First-principles data

DFT-HSE06 predicts that n-type carriers in NdOBr [P4/nmm] has a Seebeck coefficient at 300 K (doping 1e+18 per cm³) of -473 μV/K, a Seebeck coefficient at 300 K (doping 1e+19 per cm³) of -282 μV/K, a Seebeck coefficient at 300 K (doping 1e+20 per cm³) of -160 μV/K and a Seebeck coefficient at 300 K (doping 1e+21 per cm³) of -117 μV/K. r2SCAN+rVV10 gives beta-K2Te2 [P63/mmc] (300 K) a frequency below which heat is carried (50%) of 29 cm-1 and a frequency below which heat is carried (90%) of 52 cm-1. DFT-r2SCAN gives AlGa3N4 [Pm] (300 K) a lattice thermal conductivity (a) of 130 W/(m K), a lattice thermal conductivity (b) of 160 W/(m K) and a lattice thermal conductivity (c) of 130 W/(m K). HSE06 with spin–orbit coupling gives p-type carriers in BiGa2O6As [C2/c] a Seebeck coefficient at 600 K (doping 1e+18 per cm³) of 775 μV/K, a Seebeck coefficient at 600 K (doping 1e+19 per cm³) of 577 μV/K, a Seebeck coefficient at 600 K (doping 1e+20 per cm³) of 379 μV/K and a Seebeck coefficient at 600 K (doping 1e+21 per cm³) of 186 μV/K.